DFT results

Formula & Space group & Case & Theory & Net spin moment of the cell [μB] & Largest spin moment on one atom [μB] \\
\hline
chalcopyrite AlCuSe$_{2}$ & I$\bar{4}$2d & Ir$_{\mathrm{Al}}$, 1 in 10 & r2SCAN+D3(BJ)-ATM & 2 & 1.092 \\